{"compound": "the reaction Ru(CH2CHCH2)2(cod)(g) + 6 HCHO(g) → Ru(s) + 7 C2H2(g) + 6 CO(g) + 10 H2(g)", "system": "cod: 1,5-cyclooctadiene", "method": "CCSD(T) with measured sublimation enthalpies", "reaction enthalpy at 298 K [eV]": 14.46}
{"compound": "reaction MoOCl3(g) + 3/2 HCHO(g) → Mo(s) + CO2(g) + 1/2 CO(g) + 3 HCl(g)", "method": "ωB97M-V with measured sublimation enthalpies", "remark": "this method missed its lab check", "reaction enthalpy at 298 K [eV]": -1.29}